AgSnSi2Te4 (P2/m) / SevenNet-l3i5 (machine-learned potential) / average volume per atom 27 Å³ per atom
triclinic MnIr2Ni6 (P-1) / DFT (PBEsol) (remark: not the ground state) / min. optical phonon freq. at Γ (imag. as negative) 121.3 cm^-1